Simulation summary

According to GGA-PBEsol, Nb₂SC MAX phase(112̄0) (6.5 Å thin film) has a density of states within about 0.2 eV of the Fermi energy of 0.802 states/eV per atom.
According to PBE+D3(BJ), an antimony dopant on a molybdenum site (SbMo) (site 2 of 2) in WMo₃S₈ (P6̄m2) (1-in-12 replacement) has a total magnetic moment per cell of 0.948 μB and a largest on-site spin moment of 0.187 μB.
According to vdW-DF-C09, ZnTe (zinc telluride) (P6₃mc) has a theoretical largest spacing between adjacent energy levels near the Fermi level of 1.402 eV and a theoretical E_LUMO − E_HOMO of 1.402 eV. In the lab, ZnTe (zincblende, F-43m) shows a band gap of 2.3 eV.
According to DFT-LDA, a sheet of MnTiI6 (R3) (1 layer) has a largest on-site spin moment of 4.061 μB.
According to GGA-PBEsol, zinc-blende SiGe(110) (slab thickness 9.8 Å, H-passivated) has an electron affinity of 3.51 eV.
At the GGA-PBEsol level, Li₂AgSn (Fm3̄m) shows a density of states within about 0.2 eV of the Fermi energy of 0.268 states/eV per atom and an average band velocity magnitude at EF of 11.20 10⁵ m/s.
At the r²SCAN+D4 level, an atomically thin sheet of In₄TeSeS₂ (Pm) (1-layer-thick film) (remark: doubtful: it includes the strain energy of another functional's geometry) shows an E_f of -0.58 eV per atom.
According to LAK, a bismuth dopant on a lead site (BiPb) (site 1 of 2) in Pb₆SeS₅ (C2/m) (dopant: Bi, 16.7%) has a theoretical largest spacing between adjacent energy levels near the Fermi level of 1.214 eV and a theoretical E_LUMO − E_HOMO of 0.000 eV.